PW91 run on spinel ZnGa2O4 (space group Fd-3m) finished: volume per atom = 10.8 Å3/atom